Computed values

At the rev-vdW-DF2//r2SCAN+rVV10 level, the reaction Al(acac)2* + F* + Sn(acac)2(g) → Al(acac)3* + SnF(acac)(g) at a top Al atom (originally bonded to 6 F) on α-AlF$_3$(01-12) at the hexacoordinated surface site (1.92 nm² cell) (remark: not checked against measurements; a state may be metastable; crowded by its periodic images) shows a reaction energy of the ligand's uptake of 0.57 eV.
At the rev-vdW-DF2//r2SCAN+rVV10 level, the reaction Zr(CH3COO)* + F* + CH3COOH(g) → Zr(CH3COO)2* + HF(g) at a top Zr atom (originally bonded to 6 F; already out on the surface, 6.4 Å from its lattice site) on fluorinated monoclinic ZrO$_2$(-111) surface at a F coverage of 18.0 nm⁻² (in a rebuilt form of the surface, 1.33 nm² cell) (remark: not checked against measurements; the surface has many rebuilt forms, and lower ones may exist; the surface is metastable, as it has a lower form) shows a reaction energy of the ligand's uptake of -0.24 eV.